{"compound": "Ba₄Hf₃O₁₂Pb", "space_group": "P4/mmm", "method": "MACE-MPA-0 (machine-learned potential)", "remark": "without LO-TO splitting", "ω_max(Γ) [cm^-1]": 725}
{"compound": "L10 PtV", "system": "+2% strain applied along the [001] axis", "method": "optB88-vdW", "remark": "without LO-TO splitting", "ω_max(Γ) [cm^-1]": 211}
{"compound": "AlAs₄BGa₂", "space_group": "P-42m", "method": "r2SCAN", "remark": "without LO-TO splitting", "ω_max(Γ) [cm^-1]": 523}
{"compound": "Li2GaAlO4", "space_group": "I-4", "method": "PBEsol", "remark": "without LO-TO splitting", "ω_max(Γ) [cm^-1]": 712}
{"compound": "AgAuCu", "space_group": "P3m1", "method": "PBEsol", "remark": "without LO-TO splitting", "ω_max(Γ) [cm^-1]": 176}
{"compound": "NS2O", "space_group": "P-1", "system": "at 8 GPa", "method": "rVV10", "remark": "without LO-TO splitting", "ω_max(Γ) [cm^-1]": 1099}
{"compound": "AsGa₂In₃Sb₄", "space_group": "R3m", "system": "-0.75% strain applied along the [0001] axis", "method": "SOGGA", "remark": "without LO-TO splitting", "ω_max(Γ) [cm^-1]": 241}
{"compound": "As₃BIn₃Sb", "space_group": "Amm2", "method": "r2SCAN", "remark": "without LO-TO splitting", "ω_max(Γ) [cm^-1]": 501}